We ran r²SCAN on rhombohedral O8Ru2Sr (space group R-3) and found that its mean atomic volume is 15.9 A^3/atom.